| formula | space group | case | theory | remark | result |
|---|---|---|---|---|---|
| Cs2AgInCl6 double perovskite | Fm-3m | - | r2SCAN+rVV10 | - | shortest In–Cl distance 2.53 angstrom; shortest Ag–Cl distance 2.69 angstrom; shortest Cs–Cl distance 3.69 angstrom |
| Sr$_3$InRhO$_6$ | R-3c | - | r2SCAN meta-GGA | - | c$_V$(298 K) 0.395 J/g·K |
| ordered Mg$_{0.25}$Cd$_{0.75}$Se | P-43m | T/K = 300 | r2SCAN+rVV10 | - | force from third-order IFCs as % of that from second-order IFCs at classical thermal displacements 23; % of heat-carrying phonon scattering from 4ph processes 25; percentage contribution of tunneling to thermal conductivity 3 |
| BaZn$_2$(PO$_4$)$_2$ | P2$_1$/c | - | HSE06 hybrid DFT | - | electronic contribution to the dielectric constant 2.55; optical refractive index 1.60; birefringence 0.017; reflectance R (hν < E$_g$) 0.053; high-frequency polarizability α$_∞$ 15.6 Å³ per formula unit |
| ZrNi$_2$Si$_2$ | I4/mmm | - | r2SCAN meta-GGA | - | resistivity ρ at 300 K 12.0 μΩ cm |
| Ba$_2$ZnAsN | P2$_1$/m | T/K = 600 | r2SCAN+rVV10 | - | lattice thermal conductivity 1.3 W m⁻¹ K⁻¹; lattice thermal conductivity without isotope scattering 1.3 W m⁻¹ K⁻¹; lattice thermal conductivity at a grain size of 100 nm 1.1 W m⁻¹ K⁻¹; phonon thermal diffusivity D$_{ph}$ 0.82 mm²/s; C$_V$ 1.58 MJ/(m³ K); heat-capacity-weighted relative anharmonic linewidth (% of phonon frequency) 5.4 |
| Ti6Al2C | Fm-3m | - | r2SCAN meta-GGA | - | average volume per atom 15.5 Å^3/atom |
| MgGeO$_3$ | P2$_1$/m | electrons | HSE06 + spin-orbit coupling | - | Seebeck coefficient at 900 K and a carrier concentration of 1e+18 cm⁻³ -518 uV/K; Seebeck coefficient at 900 K and a carrier concentration of 1e+19 cm⁻³ -322 uV/K; Seebeck coefficient at 900 K and a carrier concentration of 1e+20 cm⁻³ -143 uV/K |
| CrSnVO$_6$ | P4$_2$nm | - | r2SCAN+U and HSE06 | signs depend on the cell's orientation | piezoelectric strain constant d15 7.4 pC/N; piezoelectric strain constant d31 3.0 pC/N; piezoelectric strain constant d33 -2.4 pC/N |
| Mg$_4$ZrN$_4$ | P-1 | electrons | r2SCAN + spin-orbit coupling | - | Seebeck coefficient at 900 K and a carrier concentration of 1e+18 cm⁻³ -518 uV/K; Seebeck coefficient at 900 K and a carrier concentration of 1e+19 cm⁻³ -322 uV/K; Seebeck coefficient at 900 K and a carrier concentration of 1e+20 cm⁻³ -144 uV/K |
| KIn(TeO$_3$)$_2$ | Pnma | - | r2SCAN meta-GGA | - | centre of the most intense infrared absorption band 703 cm-1; highest infrared intensity among the vibrational modes 1458 km/mol; sum of infrared (IR) band intensities 5296 km/mol; highest polar longitudinal optical phonon frequency 813 cm-1 |
| melilite-type Ca$_2$BeSi$_2$O$_7$ | - | - | r2SCAN meta-GGA | - | c$_V$(298 K) 0.759 J/g·K |